First-principles data

With PBE, we obtain for TiIr2NiSi4 (Pm) an a-axis lattice constant of 4.833 Å, a lattice parameter b of 3.776 Å, a lattice parameter c of 6.316 Å, a density of 8.806 g/cm3, an average nearest-neighbor distance of 2.354 Å and an angle between the a and c axes of the conventional cell of 99.30 degrees.
With MACE-MPA-0+D3(BJ) (machine-learned potential), we obtain for WS2 (P63/mmc) (+2.4% uniaxial strain along [11-20]) a strain energy of 7.537 meV/atom and a uniaxial stress (+ tensile, − compressive) of 5.467 GPa.